Within PBEsol ΔSCF on r2SCAN+rVV10 geometries, a Si atom (in C2H8NOSi; bonded to H, O and N, and to O of the surface) of the adsorbed product of the step O-SiH(NMe2)2* + H2O → O-SiH(NMe2)(OH)* + HNMe2 (earlier: SiH(NMe2)3 binds at O-H and loses NMe2 as HNMe2) on amorphous SiO2 bearing 4.1 OH groups per square nanometer (at a coverage of 0.69/nm²) (remark: not checked against measurements; one small patch, and a learned potential made the glass; the surface is metastable, as it has a lower form; the product may have lower forms) is found to have a core-level Si 2p3/2 binding-energy shift (relative to Si bonded to H and 3 N in gaseous SiH(NMe2)3) of 1.27 eV. Within LAK on r2SCAN geometries, SiGe (F-43m) at a substitutional P doping level of 7.3×10²⁰ cm⁻³ (Ge-site dopant fraction x = 3.12%) (ordered-alloy model without spin-orbit coupling, periodic arrangement of neutral dopant atoms, undoped bulk r2SCAN cell dimensions) (remark: not checked against measurements) is found to have a Fermi level relative to the conduction band minimum of 0.210 eV. initially bare m-HfO2(-111) after substitution of 3.1 O/nm² by 2 Cl per O removed (1.31 nm² supercell) was studied in HSE06//r2SCAN+rVV10, where its shift of the vacuum level from the unmodified surface, relative to the potential deep in the slab equals 1.17 eV. acac adsorbed on Mo(110) (acac: acetylacetonate) was studied in RPBE//rev-vdW-DF2 (remark: the same calculation in rev-vdW-DF2 missed its lab check), where its ΔEf (vs. CH4(g), H2O(g), H2(g)) equals 4.81 eV. An O atom (bonded to 1 In and 2 Ga; 3.89 Å from the defect) at an O vacancy (charge 0; the missing O was bonded to 2 In and 1 Zn; nearest metals In at 1.8 Å, Zn at 2.1 Å, In at 2.5 Å, Ga at 3.1 Å and Ga at 3.6 Å) in low-density a-InGaZnO4 (ρ = 5.24 g/cm³) was studied in HSE06 on r2SCAN geometries (remark: such values missed their lab check; a learned potential made the glass; the sign means little, as η is near 1), where its NQCC C_Q for ¹⁷O equals -5.60 MHz. the gas-phase reaction Mg(acac)2 → Mg(acac) + acac (acac: acetylacetonato) was studied in ωB97M(2)//PBE0-D3(BJ) (remark: not checked against measurements), where its bond dissociation enthalpy, ΔH_298 equals 515.2 kJ mol⁻¹. F substituting for one Si atom in the top layer of the Co/Si-terminated CoSi(100) surface (F moves off-site on relaxation) was studied in RPBE on rescaled rev-vdW-DF2 geometries (remark: the same calculation in rev-vdW-DF2 missed its lab check on pure metals), where its impurity segregation energy, E(this site) − E(same site type 4.4 Å deep) equals -3.05 eV. Within r2SCAN+rVV10, Si in place of Hf at the 180° domain wall on (010) in polar orthorhombic (Pca21) HfO2 (with the tetragonal pattern reversed and the polar layers in register, which is locally Pbca, charge 0, defect at (0, 0, 0) of the non-polar parent's cell, one defect per 106 Å² of wall) (remark: not checked against measurements) is found to have a defect binding energy at the domain wall, where positive values favor binding of 0.007 eV and an absolute difference in defect energy between the two domains of 0.000 eV. aqueous [W(OH)5(H2O)]⁻ (octahedral, triplet) was studied in B3LYP-D4/C-PCM with 12 explicit outer waters, where its mean W–OH bond distance equals 2.038 Å, its mean W–O(aqua) distance equals 2.258 Å, its average number of hydrogen bonds donated to outer-sphere water molecules equals 6 and its mean number of H-bonds accepted by the solute from the outer waters equals 8. Within HSE06-D3(BJ)//r2SCAN+rVV10, the reaction Ge2H6(g) + H* → GeH3* + GeH4(g) (exchange with a surface group; the molecule's Ge atom gives one of its own H atoms to the leaving group, and takes the surface's) at a surface Ge atom on H-passivated Ge(110) (1.36 nm² supercell) (remark: not checked against measurements) is found to have a ΔE‡ (from the adsorbed state) of 1.56 eV, a ΔETS with reactants at infinite separation as reference of 1.19 eV, a barrier for the back reaction of the adsorbed products of 1.75 eV and a ΔE‡_overall, largest rise from any state to a subsequent one, desorption step included of 1.56 eV. initially clean Si(100)-p(2×2) with buckled dimers after adsorption of 6.8 HCl molecules per nm² (1.18 nm² supercell) was studied in HSE06//r2SCAN+rVV10 (remark: a rebuilt layer, which a real surface needn't reach; r2SCAN+rVV10 missed its lab check on level shifts), where its slab VBM vs. vacuum equals -6.39 eV and its CBM of the slab vs. vacuum equals -4.33 eV. The ligand transfer F* + SiCl2(CH3)2 → Cl* + SiFCl(CH3)2, which hands Cl to a top Y atom (originally bonded to 8 F) on (010) surface of YF3 (1.66 nm² supercell) was studied in RPBE//r2SCAN+rVV10 (remark: r2SCAN+rVV10 missed its lab check on barriers; a higher saddle may lie on the way; the saddle covers only a later part of the step; the saddle covers only part of the step), where its ETS − E_products(ads) equals 0.89 eV. an isolated neutral Be–Re atom pair (lowest-energy electronic solution found) was studied in scalar-relativistic r2SCAN, where its HOMO eigenvalue at an interatomic distance of 1.6 Å equals -4.99 eV, its HOMO eigenvalue at an interatomic distance of 1.8 Å equals -4.35 eV and its HOMO eigenvalue at an interatomic distance of 2 Å equals -4.42 eV. Substitutional Zn on the Al site in α-alumina (charge 0, spin 1/2, about C1 symmetry, nucleus: O with 3 Al at 1.83 to 1.92 Å and 1 Zn at 1.94 Å, 2.71 Å from the atom with the most spin) was studied in DD-PBE0 on HSE06 geometries, where its ¹⁷O hyperfine coupling (Axx + Ayy + Azz)/3 equals -10.5 MHz, its ¹⁷O anisotropic hfi parameter (A∥ − a)/2 equals -11.4 MHz, its oxygen-17 quadrupole coupling constant (QCC) equals 2.72 MHz and its integrated spin magnetization in the atom's Voronoi volume equals 0.063 electrons. An O atom (bonded to 1 H at 1.00 Å and 2 Si at 1.82 to 1.83 Å; bonded to the added H; at the interface) at interstitial H (charge +1; 1.0 Å into the amorphous SiO2 from the interface) in a stack of SiO2/strained-Si0.75Ge0.25(001) (in-plane lattice constant of Si) was studied in PBEsol ΔSCF on HSE06 geometries (remark: atoms' shifts narrowly missed their lab check; one small model of the interface; the alloy is an ordered stand-in), where its oxygen 1s binding energy minus its average over the interior of the amorphous SiO2 lacking the defect equals 1.42 eV, its initial-state term of the O 1s XPS chemical shift, measured from the mean peak position within the amorphous SiO2 layer of the model without the defect equals 2.61 eV and its O 1s binding energy shift arising from final-state effects, relative to the average line inside the amorphous SiO2 in the absence of the defect equals -1.19 eV. Substitutional C on the O site in rocksalt magnesium oxide (neutral defect with 2 unpaired electrons) was studied in r²SCAN, where its C displacement from the ideal lattice site equals 0.00 Å.